{"formula": "BaMg2AgGe (barium magnesium silver germanide)", "sg": "I4mm, #107", "xc": "DFT-r2SCAN", "real part of the dielectric constant at a wavelength of 633 nm": 5.4, "imaginary part of the dielectric constant at a wavelength of 633 nm": 22}
{"formula": "cubic Laves phase LaOs2", "xc": "DFT-r2SCAN", "real part of the dielectric constant at a wavelength of 633 nm": -17, "imaginary part of the dielectric constant at a wavelength of 633 nm": 27}
{"formula": "La2AgZn intermetallic", "sg": "Pmm2, #25", "xc": "DFT-r2SCAN", "real part of the dielectric constant at a wavelength of 633 nm": -8.0, "imaginary part of the dielectric constant at a wavelength of 633 nm": 19}
{"formula": "ErAu3Al7 intermetallic", "sg": "R-3c, #167", "xc": "DFT-r2SCAN", "real part of the dielectric constant at a wavelength of 633 nm": 9.0, "imaginary part of the dielectric constant at a wavelength of 633 nm": 33}
{"formula": "BaMg4Ge2 (barium magnesium germanide)", "sg": "P4_2/mnm, #136", "xc": "DFT-r2SCAN", "real part of the dielectric constant at a wavelength of 633 nm": 3.5, "imaginary part of the dielectric constant at a wavelength of 633 nm": 23}
{"formula": "Ca2Au7Al12 intermetallic", "sg": "P-3, #147", "xc": "DFT-r2SCAN", "real part of the dielectric constant at a wavelength of 633 nm": -8.0, "imaginary part of the dielectric constant at a wavelength of 633 nm": 20}
{"formula": "Ba2ZnGa2 intermetallic", "sg": "Immm, #71", "xc": "DFT-r2SCAN", "real part of the dielectric constant at a wavelength of 633 nm": 1.6, "imaginary part of the dielectric constant at a wavelength of 633 nm": 14}
{"formula": "LaRhPdAs2", "sg": "P4/nmm", "xc": "DFT-r2SCAN", "real part of the dielectric constant at a wavelength of 633 nm": -0.42, "imaginary part of the dielectric constant at a wavelength of 633 nm": 9.9}